Simulation summary

## gaseous VS2, name: vanadium disulfide
r2SCAN-D4//ωB97X-D3(BJ) results
remark: not checked against measurements; the double hybrid and the other functionals disagree
vertical ionization energy: 8.64 eV

## amorphous indium gallium zinc oxide with an atomic ratio of In:Ga:Zn = 4:2:3, Zn atom (bonded to 5 O at 1.94 to 2.17 Å), defect-free quenched configuration #5
r2SCAN with semicore states results
remark: such values missed their lab check; a learned potential made the glass
zinc-67 quadrupolar coupling C_Q: -10.5 MHz

## gaseous SeOF3, name: trifluorooxoselenium
B2GP-PLYP-D3(BJ)//ωB97X-D3(BJ) results
adiabatic EA: 5.17 eV

## P on an Al site at the Σ7 (321)[$\bar{1}$11] symmetric tilt grain boundary of CsCl-structured NiAl, on the most open Al site of the GB, 1 solute/0.92 nm²
DFT (r2SCAN) results
remark: not checked against measurements
segregation energy from substitutional solution in the NiAl bulk (negative when the solute is bound): -0.19 eV